Simulation summary

| Formula | System | Functional | Remark | Result |
|---|---|---|---|---|
| β-Si3N4(0001) with 6.0 NH2 and 6.0 NH per nm² | etch step (*N)TiF3 + HCl(g) → *NH + TiClF3(g) (HCl breaking the last Ti-N back bond; once the site has reacted with 2 HF; Ti in place of the reacting Si atom; the site also has a dative bond to *NH; the site also has a dative bond to *NH2), 1.50 nm² cell | rev-vdW-DF2//r2SCAN+rVV10 | not checked against measurements; a proton is already shared or passed in the adsorbed state; the reference surface relaxed to a lower form | adsorption energy before reaction (negative if bound) -1.09 eV |
| (101)-oriented α-cristobalite SiO$_2$ with 4.9 single surface silanol groups per square nanometer | etch step (*O)SiF2(CH3) + H2O(g) → *OH + SiF2(CH3)(OH)(g) (H2O breaking the last Si-O back bond), periodic slab with a lateral area of 1.63 nm² | RPBE//r2SCAN+rVV10 | not checked against measurements | adsorption energy before reaction (negative if bound) -0.24 eV; reaction energy (from the separated reactants to the separated products) 0.08 eV; reaction energy (from the separated reactants to the adsorbed products, before desorption) -0.17 eV; desorption energy of the gaseous product 0.25 eV |
| clean Si(001)-2×1, strained by +1.5% in its plane | reaction Ge2H6(g) → GeH3* + GeH3* (dissociative adsorption; the two halves go to facing atoms of two dimer rows) at whichever two nearby dimer atoms give the lowest path (bare Si and bare Si), 2.44 nm² cell | rev-vdW-DF2//r2SCAN+rVV10 | not checked against measurements | adsorption energy before reaction (negative if bound) -0.71 eV |
| hydroxylated anatase TiO$_2$(001) with 4.7 terminal OH/nm² | reaction O-Ti(NMe2)3* + O3 → O-Ti(NMe2)2(NMeCH2-OOOH)* (oxidant's insertion; following O-H* + Ti(NMe2)4 → O-Ti(NMe2)3* + HNMe2; the grafted Ti is bonded to one O of the surface), 1.28 nm² slab cell | rev-vdW-DF2//r2SCAN+rVV10 | not checked against measurements; an electron probably moves on adsorption; the starting surface has a lower form; the surface has already gained unpaired spins | adsorption energy before reaction (negative if bound) -0.76 eV |
| Ge(001)-(2×1):H | reaction Si(SiH3)4(g) + H* → Si(SiH3)3* + SiH4(g) (exchange with a surface group; the two bonds swap partners) at a surface Ge atom, 2.56 nm² slab cell | rev-vdW-DF2//r2SCAN+rVV10 | not checked against measurements | adsorption energy before reaction (negative if bound) -0.52 eV; reaction energy (from the separated reactants to the separated products) -0.72 eV |
| 4H-SiC(000-1), with one H on each top C atom | etch step (*Si)3CH + CH3(g) → (*Si)3C• + CH4(g) (CH3• taking H), 0.98 nm² cell | r2SCAN+rVV10 | not checked against measurements; on the hexagonally stacked one of this polytype's two terraces | adsorption energy before reaction (negative if bound) -0.11 eV; reaction energy (from the separated reactants to the separated products) -0.29 eV; reaction energy (from the separated reactants to the adsorbed products, before desorption) -0.42 eV; desorption energy of the gaseous product 0.13 eV |
| hydroxyl-covered (0001) face of hexagonal La$_2$O$_3$ with an areal density of 10.0 OH nm⁻² | reaction O-TaCl4* + H2O → O-TaCl3(OH)* + HCl (co-reactant's ligand exchange; following O-H* + TaCl5 → O-TaCl4* + HCl; the grafted Ta is bonded to two O of the surface; one surface proton has also moved), 1.20 nm² slab cell | r2SCAN+rVV10 | not checked against measurements; that state lies past the path's highest saddle | adsorption energy before reaction (negative if bound) -0.89 eV |
| LaF$_3$(0001) | ligand transfer F* + MoO2Cl2 → Cl* + MoO2FCl, which hands Cl to a top La atom (originally bonded to 9 F), lateral cell area of 1.33 nm² | HSE06-D3(BJ)//r2SCAN+rVV10 | not checked against measurements | adsorption energy before reaction (negative if bound) -1.46 eV |
| fluorinated monoclinic ZrO$_2$($\bar{1}$11) (F: 18.0 nm⁻²) | etch step *ZrF4 + HCl(g) → *ZrF4-Cl + H (on 1 O), where Cl is shared with Zr (HCl splitting its H-Cl bond), Zr site with starting neighbours O 1.97, O 1.99, O 2.24, F 2.02, F 2.07, F 2.16, F 2.36 Å, cell area 1.33 nm² | HSE06-D3(BJ)//r2SCAN+rVV10 | not checked against measurements; the surface is metastable, as it has a lower form | adsorption energy before reaction (negative if bound) -0.45 eV |
| hydroxylated (0001) surface of wurtzite-type ZnO, bearing 5.6 bridging OH groups per square nanometre | reaction OH* + tBuOH → OtBu* + H2O (surface group's replacement), 1.08 nm² slab cell | HSE06-D3(BJ)//r2SCAN+rVV10 | not checked against measurements; the polar slab has an unscreened field | adsorption energy before reaction (negative if bound) -1.31 eV; reaction energy (from the separated reactants to the separated products, at the best site found) -0.23 eV |
| fluorinated monoclinic HfO2(-111), with 18.3 F per nm² | ligand transfer F* + SiH4 → H* + SiH3F, which hands H to a top Hf atom (originally bonded to 5 F and 3 O), 1.31 nm² cell | RPBE//r2SCAN+rVV10 | not checked against measurements; the starting site has a lower form; the surface is metastable, as it has a lower form | adsorption energy before reaction (negative if bound) 0.35 eV; reaction energy (from the separated reactants to the adsorbed products, before desorption) 1.41 eV; reaction energy (from the separated reactants to the separated products, in the surface's lowest form found) 0.26 eV |
| a-InGaZnO$_4$ at a surface coverage of 6.9 OH/nm² | reaction O-H* + SiH2I2 → O-SiH2I* + HI (first ligand exchange), periodic cell with a 1.16 nm² cross section | rev-vdW-DF2//r2SCAN+rVV10 | not checked against measurements; one patch of a glass that a learned potential made | adsorption energy before reaction (negative if bound) -0.97 eV; reaction energy (from the separated reactants to the separated products) -0.69 eV; reaction energy (from the separated reactants to the adsorbed products, before desorption) -1.14 eV; desorption energy of the gaseous product 0.45 eV |